In$_{2}$CO [No. 166] by HSE06 => theoretical bandgap 0.00 eV